With r²SCAN+U, we obtain for Hf₂Cu₃LiO₆ in P6₃/mcm, No. 193 a ρ_calc of 7.02 g/cm³ and an E_compound − E_competing phases of 47 meV atom⁻¹.
With r²SCAN+rVV10, we obtain for Bi₃Te in P3̄m1, No. 164 a ρ_calc of 9.17 g/cm³, an E_compound − E_competing phases of 80 meV atom⁻¹, an E_coh per atom of 2.57 eV/atom and a N(E_F) of 0.55 per eV per atom.